Simulation summary

| crystal | symmetry | system | method | remark | result |
|---|---|---|---|---|---|
| amorphous indium gallium zinc oxide with an atomic ratio of In:Ga:Zn = 2:1:1 | - | O atom (of a hydroxyl; neighbours Zn at 1.96 Å (which has 4 O), In at 2.22 Å (6 O); H at 0.968 Å; 0.97 Å from the defect) at interstitial H (charge -1; as a hydroxyl; nearest metals Zn at 2.4 Å, Ga at 2.9 Å, In at 2.9 Å, In at 2.9 Å and In at 3.0 Å) | HSE06 ΔSCF on r2SCAN geometries | a learned potential made the glass; it may ionize in a larger cell; metals trap two of the electrons, and in HSE06 such forms are almost never as stable as charge +1; without the cell's charged background, about 0.2 eV higher per unit of positive charge | core-electron binding energy shift ΔCEBE of O 1s from the O mean in the defect-free film 0.21 eV |
| W(110)/a-Al2O3/W(110) stack with 6.2 extra O atoms per nm² | - | O atom (bonded to 3 Al at 1.78 to 1.91 Å; 3.7 Å into the amorphous Al2O3 from the electrode's outer plane) in a stack | PBEsol ΔSCF on r2SCAN geometries | atoms' shifts narrowly missed their lab check; one small model of the interface; the stack has a lower, rebuilt form; the shift's zero is unsure by a few tenths of an eV | core-level shift (CLS) of O 1s from its mean binding energy in amorphous Al2O3 between 3 and 5.5 Å from the metal -0.46 eV; initial-state O 1s core-level BE shift (zero at the mean line 3–5.5 Å from the metal in amorphous Al2O3) -0.42 eV; final-state contribution to the O 1s core-level shift relative to the mean line in amorphous Al2O3 3 to 5.5 Å from the metal -0.04 eV |
| InGaZnO4 (IGZO) | P2/m | O vacancy next to N substituting for O (VO–NO), Ga and Zn ordered in rows, charge -1, on the O site with 2 Ga at 1.88 to 2.15 Å and 2 Zn at 1.97 Å and the O site with 2 Ga at 1.90 Å and 2 Zn at 1.99 to 2.34 Å, atom: O with 2 Ga at 1.85 to 2.29 Å and 2 Zn at 1.93 to 2.03 Å, 2.8 Å from the defect | HSE06 ΔSCF on r2SCAN geometries | such values missed their lab check | O 1s core-level shift relative to the same site in the perfect crystal -0.91 eV; O 1s binding energy minus its site-averaged value in the defect-free lattice -0.85 eV |
| amorphous indium gallium zinc oxide with an atomic ratio of In:Ga:Zn = 4:1:1 | - | O atom (neighbours Ga at 1.92 Å (which has 6 O), Zn at 1.95 Å (4 O), In at 2.04 Å (6 O); 3.36 Å from the defect) at an O vacancy holding two H (charge 0; as two H on metals; the missing O was bonded to 3 In and 1 Zn; nearest metals In at 2.1 Å, In at 2.1 Å, In at 2.1 Å, In at 3.3 Å and In at 3.8 Å) | r2SCAN ΔSCF | not checked against measurements; a learned potential made the glass; includes a lasting rearrangement of the glass | core-electron binding energy shift ΔCEBE of O 1s from the O mean in the defect-free film -0.20 eV |
| amorphous indium gallium zinc oxide with an atomic ratio of In:Ga:Zn = 1:1:2 | - | O atom (neighbours Ga at 1.80 Å (which has 4 O), Ga at 2.06 Å (6 O), In at 2.11 Å (5 O); 3.51 Å from the defect) at an O vacancy (charge 0; the missing O was bonded to 1 In, 1 Ga and 2 Zn; nearest metals Zn at 1.6 Å, Zn at 1.7 Å, In at 2.1 Å, Ga at 2.9 Å and Ga at 3.7 Å) | LAK ΔSCF on r2SCAN geometries | not checked against measurements; a learned potential made the glass; includes a lasting rearrangement of the glass | core-electron binding energy shift ΔCEBE of O 1s from the O mean in the defect-free film -0.14 eV |
| monoclinic hafnium oxide | - | native O interstitial (O_i), charge +2, atom: O with 2 O at 1.47 to 1.51 Å and 2 Hf at 2.27 to 2.60 Å, part of the defect | HSE06 ΔSCF on r2SCAN geometries | such values missed their lab check | O 1s binding energy minus its site-averaged value in the defect-free lattice 6.03 eV |
| amorphous SiO2 with 4.1 OH per nm² | - | O atom (in a molecule with no bond to the surface; bonded to C; one of 2 alike) of intact adsorbed CoCp(CO)2, coverage 0.69 per nm² | PBEsol ΔSCF on r2SCAN+rVV10 geometries | not checked against measurements; one small patch, and a learned potential made the glass; the surface is metastable, as it has a lower form | core-level O 1s binding-energy shift (relative to O bonded to C in gaseous CoCp(CO)2) -0.32 eV |
| a-Al2O3 on a-InGaZn4O7 | - | O atom (bonded to 1 H at 0.97 Å, 1 Al at 1.80 Å and 1 Zn at 2.01 Å; bonded to the added H; 0.1 Å into the amorphous InGaZn4O7 from the interface) at C on O's site with added H (charge 0; spin moment 1 μB; 1.4 Å into the amorphous InGaZn4O7 from the interface) in a stack | PBEsol ΔSCF on HSE06 geometries | atoms' shifts narrowly missed their lab check; one small model of the interface; the mean of any spin-split line; includes a wider rearrangement of the stack; a lower structure may be missing | O 1s core-level shift relative to the same atom in the defect-free structure 1.81 eV |
| monoclinic HfO2(010) between TiN(001) electrodes | - | O atom (bonded to 2 Hf at 1.97 to 2.10 Å and 1 Ti at 2.08 Å; 3.0 Å from the defect's centre; 2.0 Å into the monoclinic HfO2(010) from the electrode's outer plane) at interstitial F (2.0 Å into the monoclinic HfO2(010) from the electrode's outer plane) in a stack | LAK ΔSCF on r2SCAN geometries | atoms' shifts narrowly missed their lab check; one small model of the interface; the stack has a lower, rebuilt form; includes a wider rearrangement of the stack; atoms move off their sites | O 1s core-level shift relative to the same atom in the defect-free structure -0.75 eV |
| amorphous In-Ga oxide (In:Ga = 3:1) | - | O atom (neighbours In at 2.03 Å (which has 6 O), In at 2.06 Å (4 O), In at 2.39 Å (6 O), In at 2.42 Å (6 O); 2.51 Å from the defect) at an O vacancy holding two H (charge 0; as two H on metals; the missing O was bonded to 3 In; nearest metals In at 1.9 Å, In at 2.1 Å, In at 2.1 Å, In at 3.7 Å and In at 3.7 Å) | LAK ΔSCF on r2SCAN geometries | not checked against measurements; a learned potential made the glass | core-electron binding energy shift ΔCEBE of O 1s from the O mean in the defect-free film -0.48 eV |
| Ga2O3 in the amorphous phase | - | O atom (neighbours Ga at 1.82 Å (which has 4 O), Ga at 1.91 Å (5 O), Ga at 1.93 Å (5 O); 2.64 Å from the defect) at an O vacancy (charge +2; the missing O was bonded to 3 Ga; nearest metals Ga at 2.6 Å, Ga at 2.8 Å, Ga at 2.8 Å, Ga at 3.0 Å and Ga at 3.2 Å) | HSE06 ΔSCF on r2SCAN geometries | not checked against measurements; a learned potential made the glass; without the cell's charged background, about 0.2 eV higher per unit of positive charge | core-electron binding energy shift ΔCEBE of O 1s from the O mean in the defect-free film 0.32 eV |
| amorphous La2O3 on amorphous SiO2 | - | O atom (bonded to 1 Si at 1.57 Å and 1 La at 2.34 Å with an angle of 120°; 1.3 Å into the amorphous SiO2 from the interface) in a stack | HSE06 ΔSCF | atoms' shifts narrowly missed their lab check; one small model of the interface; includes this model's interface dipole | ΔBE(O 1s) vs. the amorphous La2O3 interior mean 0.85 eV |